compound, system, functional, remark, result
H at an interstitial site near the interface between (001)-oriented silicon and its SiO2 overlayer in model 2, "5.3 Å into the amorphous SiO2 from interface 1, bonded to 1 O at charge +1, bonded to 1 Si at charge -1", TASK, one site in one model; a metastable level in HSE06; its depth differs with its charge; the same calculation in HSE06 missed its lab check, transition level above valence band of Si (0/-1) 0.23 eV
O vacancy near the interface in HfO2/SiO2/Si(001), "0.1 Å into the amorphous HfO2 from interface 2, the first interface of SiO2 with HfO2, at a site bonded to 2 Hf + 1 Si", DFT (r2SCAN), one site in one model; one charge is only metastable; the glass itself may hold the carrier; a nearby site is lower; a lower state of another sort isn't counted; the defect moves or rebonds away from this site; not converged with the cell's size; the same calculation in HSE06 missed its lab check, transition level above valence band of Si (+1/0) -0.55 eV
"dangling bond on an N atom bonded to two Si, near the Si3N4–Si(001) interface", 0.4 Å into the amorphous Si3N4 from interface 1, hybrid DFT (HSE06), one site in one model; the defect moves or rebonds away from this site; this method missed its lab check, transition level above valence band of Si (+1/0) 0.29 eV; transition level above valence band of Si (0/-1) 0.58 eV
near-interfacial V_O (F added) in HfO2/Si(001), "0.3 Å into the amorphous HfO2 from interface 1, the upper (001) face of Si against HfO2", TASK, one site in one model; a metastable level in HSE06; the same calculation in HSE06 missed its lab check, transition level above valence band of Si (0/-1) 0.64 eV